Computed values

The (001) surface of CsInTi2O6 in P-1 was studied in r²SCAN+rVV10, where its specific surface energy equals 0.45 J/m².
Within r²SCAN, antiferrodistortive SrTiO3 is found to have a crystal density of 5.11 g/cm3, a formation energy ΔE_cp relative to the most competing phases of -47 meV per atom and an atomisation energy per atom of 6.45 eV/atom. Experimentally, SrTiO3 (isometric, Pm-3m) has a density of 5.13 g/cm³ (single crystal).